Calculated properties

| Formula | Symmetry | Case | Functional | Remark | Result |
|---|---|---|---|---|---|
| Cu | Fm-3m | Mn_Cu–Ru_Cu defect pair, 108 sites, pair separation 4.39 Å, site-to-site distance 4.37 Å, 2 host atoms adjacent to both, ferromagnetic (parallel) spins | r²SCAN | - | local magnetic moment on Mn 3.93 μ_B; local magnetic moment on Ru 0.19 μ_B |
| Pca21 Hf$_{0.5}$Zr$_{0.5}$O$_2$ with S replacing 6.25% of the anions | - | zero stress, one Hf$_{16}$Zr$_{16}$O$_{60}$S$_4$ SQS supercell, best unconstrained minimum-energy path found for switching 32 f.u. | HSE06 on r2SCAN+rVV10 geometries | - | computed energy band gap (at the transition state) 3.84 eV |
| 2H-MoTe2 | P63/mmc | Cu on Mo's site | r2SCAN+rVV10 with HSE06 band edges | a charge may not be stable; this method missed its lab check on levels | zero-phonon energy for hole capture at a centre of charge -1 0.73 eV; Franck-Condon shift d$_{FC}$ for capture of a hole by a center of charge -1 0.05 eV; photoluminescence linewidth at 300 K for recombination of a valence-band hole with the defect in charge state -1 0.12 eV |
| bare RuO$_2$(110) surface | - | ordered monolayer of the thiol C12H26S (R-SH → RS* + H*, R = dodecyl, H* on a surface anion) | rev-vdW-DF2 | this kind of calculation missed its lab check; r2SCAN+rVV10's magnetism here may be an artefact; at one density or more, a packing that reacted further is lower, so the layer may not last; at one density or more, without spin, though the layer may be magnetic | packing density with the lowest energy per molecule among 2.55, 3.4 and 5.1 2.55 molecules/nm² |
| polar Pca2₁ phase of ZrO$_2$ with 12.5 cat.% Eu and compensating vacancies on 3.12% of O sites | - | zero stress, one Zr$_{28}$Eu$_4$O$_{62}$ special quasirandom structure (SQS) | r2SCAN+rVV10 | a more distorted form of the stress-free polar phase is lower | ECN of Eu 6.9; average first-shell bond length of Eu 2.343 angstrom; ECN of Zr 6.5; average first-shell bond length of Zr 2.137 angstrom; ECN of O 3.3; average first-shell bond length of O 2.151 angstrom |
| In-Ga-O in the amorphous phase (In:Ga at. ratio 1:2) | - | O atom (bonded to 2 In and 1 Ga; 3.12 Å from the defect) at an O vacancy (charge 0; the missing O was bonded to 1 In and 2 Ga; nearest metals Ga at 1.5 Å, In at 1.9 Å, Ga at 2.4 Å, In at 3.2 Å and Ga at 3.6 Å) | r²SCAN | such values missed their lab check; a learned potential made the glass | ¹⁷O quadrupole coupling constant (C_Q) 5.06 MHz; electric field gradient asymmetry parameter 0.76 |
| amorphous 10:1:1 indium-gallium-zinc oxide | - | O atom (bonded to 3 In and 1 Zn; 3.13 Å from the defect) at an O vacancy holding one H (charge +1; as H on metal; the missing O was bonded to 2 In and 1 Ga; nearest metals Ga at 2.0 Å, In at 2.3 Å, In at 2.7 Å, Zn at 3.7 Å and Ga at 3.8 Å) | r²SCAN | not checked against measurements; a learned potential made the glass; without the cell's charged background, about 0.2 eV higher per unit of positive charge; with the core hole its sign may differ | O 1s binding energy shift without final-state effects, relative to the O average in the defect-free film 0.27 eV; initial-state contribution to the O 1s binding energy shift, referenced to the same atom with no defect present 0.29 eV |
| In-Zn-O in the amorphous phase (In:Zn at. ratio 2:1) | - | O atom (bonded to 3 In and 1 Zn; 3.81 Å from the defect) at interstitial H (charge +1; as a hydroxyl; nearest metals Zn at 2.4 Å, In at 2.6 Å, In at 2.8 Å, In at 2.8 Å and In at 3.4 Å) | LAK on r2SCAN geometries | such values missed their lab check; a learned potential made the glass; includes a lasting rearrangement of the glass | ¹⁷O quadrupole coupling constant (C_Q) 1.55 MHz |
| amorphous In-Zn oxide (In:Zn = 1:1) | - | O atom (bonded to 4 Zn; 3.74 Å from the defect) at interstitial H (charge -1; as a hydroxyl; nearest metals Zn at 2.3 Å, In at 2.5 Å, Zn at 2.5 Å, Zn at 2.7 Å and In at 3.0 Å) | LAK on r2SCAN geometries | such values missed their lab check; a learned potential made the glass; it may ionize in a larger cell; metals trap two of the electrons, and in HSE06 such forms are almost never as stable as charge +1; includes a lasting rearrangement of the glass | ¹⁷O quadrupole coupling constant (C_Q) -2.35 MHz |
| about 10 Å of melt-quenched W$_2$N sandwiched between fcc Rh(111) contacts | - | lowest-energy of 3 small samples, listed bottom to top, close-packed rows parallel, both leads aligned | r²SCAN | this method missed its lab check; a learned potential made the glass; it has moments that may be an artifact | W$_{sep}$ (rigid) at the weakest rigid cut 3.72 J/m²; relaxed separation work at the cut weakest under rigid separation 3.60 J/m²; rigid W$_{sep}$ at the lower Rh/W$_2$N interface 5.69 J/m²; rigid W$_{sep}$ of the interface between W$_2$N and upper Rh 5.93 J/m² |
| bare monoclinic HfO$_2$ (-111) slab | - | band of the Mo-Cl stretch of Cl bonded to Mo (one mode per cell) at the reacting site after the step MoCl5 → MoCl4* + Cl*, simulation cell of 1.3 nm² | r2SCAN+rVV10 | the product may have lower forms | bond length averaged over the stretching bonds 2.252 angstrom; Cartesian interatomic force constant along the bond 14.1 eV/Å²; relative weight of the specified vibration in the band 74 % |
| bare Ni(111) substrate | - | ordered monolayer of the phosphonic acid C8H19O3P (R-PO(OH)2 → RPO3* + H2, R = octyl), coverage 3.85 molecules nm⁻², 1 per surface cell | rev-vdW-DF2 | this kind of calculation missed its lab check | monolayer thickness d between the uppermost atoms of the uncoated substrate and of the molecules, neglecting H 9.9 angstrom |
| reactant complex of the gas-phase protolysis Al(CH3CH(CH3)O)(CH3)2 + PH3 → Al(CH3CH(CH3)O)(CH3)(PH2) + CH4 | - | total electron spin 0 | ωB97X-D3(BJ) | - | ΔS with respect to the free reactants at 298 K and 1 bar -152.5 J/(mol K); sum of Hirshfeld charges on the atoms of the first reactant -0.26 e |
| H_i near HfO$_2$/In-terminated InP(001) | - | 0.5 Å into the amorphous HfO2 from interface 2, the lower cation-terminated (001) face of InP against HfO2, bonded to 1 H at charge +1, bonded to 1 Hf + 1 In at charge -1, Fermi level at the VBM of InP, against H2 molecules | HSE06 | one site in one model; the defect moves or rebonds away from this site; not checked against measurements | formation energy, charge state +1 -1.62 eV |
| amorphous Ga-Zn oxide (Ga:Zn = 1:2) | - | O atom (bonded to 4 Zn; 3.17 Å from the defect) at an O vacancy (charge +2; the missing O was bonded to 2 Ga and 1 Zn; nearest metals Zn at 2.8 Å, Ga at 2.9 Å, Ga at 3.0 Å, Zn at 3.0 Å and Ga at 3.3 Å) | r²SCAN | such values missed their lab check; a learned potential made the glass; includes a lasting rearrangement of the glass | ¹⁷O quadrupole coupling constant (C_Q) 2.18 MHz; electric field gradient asymmetry parameter 0.53 |
| beta-Si3N4 | P63/m | Hf on Si's site next to interstitial O, charge -1, spin 1/2, about C1 symmetry, nucleus: N with 3 Si at 1.71 to 1.72 Å, 4.31 Å from the atom with the most spin | DD-PBE0 on HSE06 geometries | this charge is never the stable one | isotropic ¹⁴N hfcc 2.12 MHz; ¹⁴N anisotropic hyperfine constant b (A∥ = a + 2b) 0.97 MHz; ¹⁴N nuclear quadrupole coupling constant -2.33 MHz; atomic spin population (Voronoi partitioning) 0.015 electrons |